At the r2SCAN level, Hf2Ni3Zn2 [R-3m] shows a net spin magnetic moment including spin–orbit interaction of 0.38 μB per formula unit.
According to r2SCAN, TaV5Mo2 [I4/mmm] has a net spin magnetic moment including spin–orbit interaction of 2.00 μB per formula unit.
According to r²SCAN+U, Pu7O12 [R-3] has a net spin magnetic moment including spin–orbit interaction of 30.96 μB per formula unit.
At the r2SCAN level, TaV5Ru6 [Cmmm] shows a net spin magnetic moment including spin–orbit interaction of 4.63 μB per formula unit.
At the r2SCAN level, SnTa3(PO4)6 [R3] shows a net spin magnetic moment including spin–orbit interaction of 0.92 μB per formula unit.
At the r2SCAN level, WNi15Al4 [P4/mmm] shows a net spin magnetic moment including spin–orbit interaction of 2.13 μB per formula unit.
At the r2SCAN level, KPuIrO6 [C2/m] shows a net spin magnetic moment including spin–orbit interaction of 2.00 μB per formula unit.
According to r2SCAN, La14Co3Au6 [P3m1] has a net spin magnetic moment including spin–orbit interaction of 0.36 μB per formula unit.
According to r2SCAN, Ta3Co8Al [P3m1] has a net spin magnetic moment including spin–orbit interaction of 12.41 μB per formula unit.
According to r2SCAN, La3HfN4 [Pmn21] has a net spin magnetic moment including spin–orbit interaction of 0.78 μB per formula unit.
At the r2SCAN level, Rb2CoPu3O12 [R-3m] shows a net spin magnetic moment including spin–orbit interaction of 2.84 μB per formula unit.
At the r2SCAN level, Hf3Pd2Zn7 [R-3m] shows a net spin magnetic moment including spin–orbit interaction of 2.28 μB per formula unit.
At the r2SCAN level, TlAg3F7 [Cm] shows a net spin magnetic moment including spin–orbit interaction of 0.96 μB per formula unit.
At the r2SCAN level, Ba3SbO6 [P21/c] shows a net spin magnetic moment including spin–orbit interaction of 1.00 μB per formula unit.
According to r²SCAN+U, Na9U3Si4O20F2 [P2/m] has a net spin magnetic moment including spin–orbit interaction of 0.93 μB per formula unit.
At the r²SCAN+rVV10 level, Ba6Sb2NSe [P21/c] shows a net spin magnetic moment including spin–orbit interaction of 0.97 μB per formula unit.